DFT results

vdW-DF-C09 gives the Ca-Ga compound CaGa4 (C2/m) (remark: doubtful: it includes the strain energy of another functional's geometry) a heat of formation of -0.41 eV per atom. LDA predicts that the Mg-Sc-Sn compound MgSc2Sn2 (P4/mbm) (remark: doubtful: it includes the strain energy of another functional's geometry) has a heat of formation of -0.54 eV per atom. SCAN predicts that VRuCoNi (Pmmm) (remark: doubtful: it includes the strain energy of another functional's geometry) has a heat of formation of -0.20 eV per atom. SevenNet-0 (machine-learned potential) predicts that Sr3SnGe2F18 (Immm) has a heat of formation of -3.03 eV per atom. LDA gives strontium titanium tin oxide (Sr2TiSnO6) (Fm-3m) a heat of formation of -3.06 eV per atom. MS0 gives PbSnPo2 (R-3m) (remark: doubtful: it includes the strain energy of another functional's geometry) a heat of formation of -0.16 eV per atom. HSE06 predicts that chalcopyrite CdSnSb2 has a heat of formation of -0.09 eV per atom. LDA gives the Y-Cu-Ag-Au compound Y6Cu4AgAu (I4/mmm) (remark: doubtful: it includes the strain energy of another functional's geometry) a heat of formation of -0.35 eV per atom. r2SCAN gives the Ta-Co-Ir compound Ta10CoIr (C2/m) a heat of formation of -0.15 eV per atom. r2SCAN+SOC gives Zr4CuSe4S4 (F-43m) (remark: doubtful: it includes the strain energy of another functional's geometry) a heat of formation of -1.57 eV per atom. optB86b-vdW gives an isolated sheet of Mo2S2SeTe (C2/m) (1 monolayer) (remark: doubtful: it includes the strain energy of another functional's geometry) a heat of formation of -0.67 eV per atom. r2SCAN predicts that the Y-Fe-Al-Ga compound Y2FeAl5Ga (I4mm) (remark: doubtful) has a heat of formation of -0.46 eV per atom. rVV10 gives an isolated sheet of niobium tungsten sulfide (NbW3S8) (Pm) (1 monolayer) a heat of formation of -0.87 eV per atom. MACE-MPA-0 (machine-learned potential) gives Sn3Bi6Sb2As (C2/m) a heat of formation of 0.06 eV per atom. PET-OMat-S (machine-learned potential) predicts that Hf3Ti2C2N3 (Imm2) has a heat of formation of -1.48 eV per atom. r2SCAN gives lead ruthenium oxide (PbRuO3) (P21/m) (remark: doubtful: it includes the strain energy of another functional's geometry) a heat of formation of -1.10 eV per atom. HSE06 predicts that copper silver tin antimonide (Cu5AgSn2Sb2) (Pm) has a heat of formation of 0.06 eV per atom. rVV10 predicts that InSb2Se (R3m) has a heat of formation of -0.18 eV per atom. mBEEF predicts that K2AuI3Br2 (P-1) (remark: doubtful: it includes the strain energy of another functional's geometry) has a heat of formation of -1.08 eV per atom. PBEsol gives CsRbNa2SeS (Imm2) a heat of formation of -1.09 eV per atom. rev-vdW-DF2 gives strontium platinum indium antimonide (SrPt2InSb) (P21/m) (remark: doubtful: it includes the strain energy of another functional's geometry) a heat of formation of -0.68 eV per atom. BEEF-vdW gives the Mg-Pd-Al compound Mg3PdAl (Pmmn) (remark: doubtful: it relaxed to a cell whose proportions differ from the given one's by over 8%) a heat of formation of -0.31 eV per atom. r2SCAN+rVV10+SOC predicts that MgPdGa (Pnma) (remark: doubtful: it includes the strain energy of another functional's geometry) has a heat of formation of -0.58 eV per atom. PBEsol predicts that Li3Hg2In3Se3S5 (P1) has a heat of formation of -0.73 eV per atom. r2SCAN+rVV10 predicts that K3MoO3F3 (R3) has a heat of formation of -2.70 eV per atom. PBEsol predicts that In3PSb2 (P-3m1) has a heat of formation of 0.00 eV per atom. r2SCAN+D3(BJ) predicts that WReS2Se2 (Cm) has a heat of formation of -0.54 eV per atom. PET-OMAD-S (machine-learned potential) predicts that BaMgBiH (P3m1) has a heat of formation of -0.67 eV per atom. SevenNet-l3i5 (machine-learned potential) predicts that alpha-lithium iridate (C2/m) has a heat of formation of -1.37 eV per atom. PBEsol predicts that bismuth sesquioxide (Bi2O3) (P31c) has a heat of formation of -1.26 eV per atom. In experiments on Bi2O3 (P21/c), the formation enthalpy is -573.9 kJ/mol, or -1.19 eV/atom. SG4 gives CaAg2TeSe4 (Imma) (remark: doubtful: it includes the strain energy of another functional's geometry) a heat of formation of -0.46 eV per atom. PET-MAD-S 1.6+D3(BJ) (machine-learned potential) predicts that GeTeSe (P21/c) has a heat of formation of -0.16 eV per atom.